{"formula": "Cl-covered monoclinic HfO2(-111) with 2.3 terminal (on-top) and 6.9 bridging Cl per nm²", "case": "recoil ejection of HfCl from the surface, kick along the outward normal to the group HfCl as a whole with ligands that it shared with its neighbours, which has 4 Hf-O, 2 Hf-Cl and 2 Cl-Hf bonds to the surface and whose Hf lies 2.16 Å below the highest atom, 1.31 nm² cell at 0 K", "xc": "r2SCAN+rVV10 on r2SCAN geometries", "remark": "not checked against measurements", "neutral HfCl removal energy at frozen geometry [eV]": 19.51}
{"formula": "H/Si(110) (initially one H atop each surface Si) with 4.8 × 10¹⁴ cm⁻² of added HCl", "case": "recoil ejection of SiHCl2 from the surface, kick along the outward normal to the group SiHCl2 as a whole, which has 1 Si-Si bond to the surface and whose Si lies 1.91 Å below the highest atom, 1.25 nm² cell at 0 K", "xc": "PBEsol on r2SCAN geometries", "remark": "the same calculation in r2SCAN missed its lab check on differences between elements' cohesive energies", "neutral SiHCl2 removal energy at frozen geometry [eV]": 2.98}
{"formula": "initially adsorbate-free Al(111) slab with Cl added at an areal density of 3.6 nm⁻²", "case": "recoil ejection of Cl from the surface, kick along the outward normal to the Cl atom, which has 1 Cl-Al bond to the surface and is outermost, 0.83 nm² cell at 0 K", "xc": "DFT (r2SCAN)", "remark": "this method missed its lab check on differences between elements' cohesive energies", "frozen-geometry removal energy E_rem of neutral Cl [eV]": 4.58}
{"formula": "initially adsorbate-free Mo(110) slab with H added at an areal density of 21.5 nm⁻²", "case": "recoil ejection of H from the surface, kick along the outward normal to the H atom, which has 2 H-Mo bonds to the surface and is outermost, 0.84 nm² cell at 0 K", "xc": "r2SCAN+rVV10 on r2SCAN geometries", "remark": "the same calculation in r2SCAN missed its lab check on differences between elements' cohesive energies", "frozen-geometry removal energy E_rem of neutral H [eV]": 2.68}
{"formula": "MgO(100) slab, bare before O was replaced by 2 F at 0.7 per nm²", "case": "recoil ejection of MgF from the surface, kick along the outward normal to the group MgF as a whole with ligands that it shared with its neighbours, which has 4 Mg-O, 1 Mg-F and 1 F-Mg bonds to the surface and whose Mg lies 1.41 Å below the highest atom, 1.41 nm² cell at 0 K", "xc": "PBEsol on r2SCAN geometries", "remark": "not checked against measurements", "neutral MgF removal energy at frozen geometry [eV]": 8.71}
{"formula": "rearranged form of amorphous Al2O3 with F", "case": "recoil ejection of F from the surface, kick along the outward normal to the F atom, which has 2 F-Al bonds to the surface and lies 1.58 Å below the highest atom, 1.11 nm² cell at 0 K", "xc": "RPBE on r2SCAN geometries", "remark": "not checked against measurements; a learned potential made the glass", "frozen-geometry removal energy E_rem of neutral F [eV]": 7.07}
{"formula": "(100) germanium substrate, originally bare with buckled dimers in a p(2×2) pattern, that has taken up 4.7 × 10¹⁴ HCl/cm²", "case": "recoil ejection of Cl from the surface, kick along the outward normal to the Cl atom, which has 1 Cl-Ge bond to the surface and is outermost, 1.28 nm² cell at 0 K", "xc": "PBEsol on r2SCAN geometries", "remark": "the same calculation in r2SCAN missed its lab check on differences between elements' cohesive energies", "frozen-geometry removal energy E_rem of neutral Cl [eV]": 3.97}
{"formula": "reconstructed OH-terminated amorphous InGaZnO4 after substitution of OH by Br at an areal density of 6.9 nm⁻²", "case": "recoil ejection of ZnBr from the surface, kick along the outward normal to the group ZnBr as a whole with ligands that it shared with its neighbours, which has 2 Zn-O, 1 Zn-Br, 1 Br-In and 1 Br-Zn bonds to the surface and whose Zn lies 1.66 Å below the highest atom, 1.16 nm² cell at 0 K", "xc": "RPBE on r2SCAN geometries", "remark": "not checked against measurements; a learned potential made the glass", "neutral ZnBr removal energy at frozen geometry [eV]": 4.50}
{"formula": "TiN(100) slab, bare before N was replaced by 2 O at 5.6 per nm²", "case": "recoil ejection of TiO from the surface, kick along the outward normal to the group TiO as a whole with ligands that it shared with its neighbours, which has 3 Ti-N, 2 Ti-O and 1 O-Ti bonds to the surface and whose Ti lies 1.77 Å below the highest atom, 0.71 nm² cell at 0 K", "xc": "PBEsol on r2SCAN geometries", "remark": "not checked against measurements", "neutral TiO removal energy at frozen geometry [eV]": 9.69}